We ran r2SCAN meta-GGA on Au replacing Cu in MgYCu4 [F-43m] (1-in-16 replacement) and found that its energy of substitution is -0.7 eV.
When Ba3ZnNi2O6 [C2] is calculated with HSE06 hybrid DFT, the computed bandgap energy is 2.8 eV.
We ran r2SCAN meta-GGA on a neutral Ga-on-Te antisite in a sheet of Ga2TeSe (32-atom simulation cell) and found that its total magnetization of the cell is 1 μ_B and its max. atomic spin moment ms is 0.128 μ_B.
We ran GGA-PBEsol on Ru replacing Fe (next to 8 Al) in Fe4GaAl3 [Pmmm] (1-in-16 replacement) and found that its average DOS within approximately ±0.4 eV of the Fermi level is 1.057 states/eV per atom, its spin polarisation of the electronic states near the Fermi level is -57.80 %, its total magnetization of the cell is 10.98 μ_B and its max. atomic spin moment ms is 1.096 μ_B.
We ran HSE06+D3 on a sheet of KPb2C2O6F [P63/mmc] (1 layer) and found that its VBM depth below vacuum is 6.1 eV.
We ran GGA-PBEsol on BaIn2Po4 [I422] and found that its heat of formation is -0.6 eV atom⁻¹.
When Cd replacing Cu in Sc4AgCu2Zn [R-3m] (1-in-8 replacement) is calculated with GGA-PBEsol, the average DOS within approximately ±0.4 eV of the Fermi level is 0.891 states/eV per atom.
When H replacing O (site 3 of 4) in Ag2CuAsO4 [P1] (1-in-16 replacement) is calculated with AK13, the total magnetization of the cell is 1 μ_B and the max. atomic spin moment ms is 0.585 μ_B.
We ran MN12-SX on Mg4Ag2InGaS8 [Amm2] and found that its median ħω of optical transitions is 7.455 eV.
When the CaMnIrGe2 (100) surface [I-4m2] (t_film = 6.0 Å) is calculated with r2SCAN+rVV10, the average DOS within approximately ±0.2 eV of the Fermi level is 0.430 states/eV per atom, the spin polarisation of the electronic states near the Fermi level is -3.07 % and the max. atomic spin moment ms is 3.749 μ_B.
When TiVC [I-4m2] is calculated with MACE-MPA-0 (machine-learned potential), the isotropic shear modulus μ (Hill approximation) is 66.67 GPa, the VRH Young's modulus is 176.6 GPa, the second-order elastic constant C11 is 360.5 GPa, the second-order elastic constant C12 is 129.3 GPa, the second-order elastic constant C13 is 125.2 GPa and the second-order elastic constant C33 is 161.2 GPa.
When Er substituting for Sn in stannite Cu2CdSnS4 [I-42m] (1 in 4) is calculated with HISS (remark: doubtful), the total magnetization of the cell is 2.75 μ_B and the max. atomic spin moment ms is 3.000 μ_B.
We ran HSE06 hybrid DFT on the (001) surface of MgH2OCl2 [Pnma] (5.6 Å film) and found that its computed bandgap energy is 5.3 eV.
We ran GGA-PBEsol on Sc3GeS2 [P-3m1] and found that its heat of formation is -1.6 eV atom⁻¹.
We ran r2SCAN+D3(BJ) on a neutral Li interstitial in HfVBr6 [P-31m] (24-atom cell) and found that its maximum host-atom displacement is 0.078 Å.
We ran DFT-LDA on the CdHg3ZnTe5 (11-20) surface [R3m] (t_film = 9.1 Å) and found that its VBM depth below vacuum is 5.2 eV.
We ran r2SCAN meta-GGA on In substituting for Sn in La9ScSn2 [P4/mmm] (1 in 4) and found that its energy of substitution is 0.6 eV.
When the InAl4AsSb4 (11-20) surface [R3m] (t_film = 8.7 Å) is calculated with HSE06 hybrid DFT, the surface formation energy is 0.5 J/m2.
When a neutral B interstitial defect in SrCo2N2 [I4/mcm] (30-atom supercell, elemental reference states) is calculated with r2SCAN meta-GGA, the formation enthalpy is 1.1 eV.
When Sb replacing Ge in Mg2AgGeTe4 [I-42m] (1-in-5 replacement) is calculated with r2SCAN+SOC, the average DOS within approximately ±0.4 eV of the Fermi level is 0.263 states/eV per atom.
We ran vdW-DF on Sn2O3 (ditin trioxide) [R-3] and found that its heat of formation is -1.6 eV atom⁻¹.
We ran EAM (force field) on the MgPd6Ag5 (010) surface [Cmmm] (t_film = 18.0 Å) and found that its surface formation energy is 1.3 J/m2.
We ran HSE06 hybrid DFT on the (110) surface of RbKNaSb [F-43m] (11.5 Å film) and found that its computed bandgap energy is 0.8 eV.
We ran HSE06 hybrid DFT on the (010) surface of CuInGa3 [P21/m] (5.8 Å film) and found that its average DOS within approximately ±0.2 eV of the Fermi level is 0.318 states/eV per atom.